Simulation summary

Calculations on orthorhombic Ir5 Mn1 V2 (No. 38) (same cell size and shape as Ta2Ir5Mn) with DFT (r2SCAN) (remark: doubtful) yield a magnetic moment per atom of 0.34 μ_B/atom. Calculations on cubic Co2 Ta1 (No. 227) (at 3 gigapascals) with HISS yield a magnetic moment per atom of 0.74 μ_B/atom.